Calculations on rhombohedral ordered Ga0.25Al0.75N in R3m, rhombohedral (at 12 GPa) with PBEsol yield a volume of 10.1 Å³ per atom.

Calculations on tetragonal Al5PtRu4 in P4/mmm, tetragonal with LDA yield a volume of 13.1 Å³ per atom.

With r²SCAN, we obtain for Ga3NP2 in C222 (on the lattice of Al3NP2) a mean distance to the nearest neighbour of 2.116 Å and a mean distance from the Ga site to its first shell of neighbours of 2.023 Å.

With PBEsol, we obtain for orthorhombic Zr2InScC4 in Cmmm, orthorhombic an elastic Debye temperature of 545.1 K.

Calculations on rhombohedral FeBiO3 (biaxially strained by -3% in the (0001) plane, cell otherwise fixed) with r²SCAN yield a magnetic moment of 0.00 μB per atom. Experiment gives FeBiO3 (perovskite) a saturation moment per atom of 0.01 μB (in a saturating field, 5 K, weak ferromagnetism of canted antiferromagnet, epitaxial film, SQUID magnetometry).

Calculations on trigonal Ti3HfSi2C6 in P3m1, trigonal (-1.5% biaxial strain parallel to (0001)) with PBEsol yield an energy relative to the unstrained cell of 5.884 meV/atom and a mean in-plane stress, positive in tension of -5.163 GPa.

Calculations on tetragonal Pd8Te in I4/mmm, tetragonal with PET-OMat-S (machine-learned potential) yield an elastic constant C44 of 44.08 GPa, a Poisson's ratio (Hill average) of 0.403, a longitudinal speed of sound in a polycrystal of 4.162 km/s, a transverse speed of sound in a polycrystal of 1.679 km/s and an elastic Debye temperature of 224.9 K.

Calculations on orthorhombic In2Fe in Fmmm, orthorhombic with SevenNet-l3i5 (machine-learned potential) (remark: not the ground state) yield a formation energy of 0.09 eV per atom.